At the r2SCAN+rVV10 level, CdHg$_{2}$Te$_{3}$ in Cc, No. 9 shows a volumetric mass density of 7.15 g/cc, a ΔE vs. competing phases of 4 meV/atom and an atomization energy per atom of 2.00 eV per atom.
At the r2SCAN+rVV10 level, the (010) facet of Bi-II (remark: perhaps lowered by a distortion) shows a specific surface energy of 0.4 J/m2. When Bi (phase not stated) is measured, the mean surface energy is 0.501 J/m² (509 to 518 K).
At the r2SCAN+rVV10 level, Y$_{2}$La$_{2}$O in P4/mmm, No. 123 shows a net spin moment of 0.0 μ_B/atom.
At the Boltzmann equation in the hybrid HSE06 level, Ba$_{3}$NF$_{3}$ in P2$_{1}$/m, No. 11 shows a mean frequency-normalised phonon linewidth at room temperature from HSE06 Boltzmann transport of 9.90 %.
According to r2SCAN, the (0001) facet of Ag$_{2}$Ba in Imma, No. 74 has a specific surface energy of 0.7 J/m2.
According to r2SCAN, GaY$_{3}$O$_{6}$ in Cmc2$_{1}$, No. 36 (remark: without LO-TO splitting) has a highest optical phonon frequency at Γ of 676 cm^-1.
According to r2SCAN, Sr$_{2}$CaB$_{2}$O$_{6}$ in C2/c, No. 15 has a formation energy from the elements of -3.1 eV per atom.
At the HSE06 level, TiC$_{2}$O$_{6}$ in P2$_{1}$/c, No. 14 shows a calculated minimum direct energy gap of 3.47 eV, a volumetric mass density of 2.50 g/cc and a ΔE vs. competing phases of 38 meV/atom.